First-principles data

With r2SCAN, we obtain for Te substituting for I (site 2 of 3) in La6Ge3I5 in P-1 (1 in 10) a substitution energy of 0.71 eV.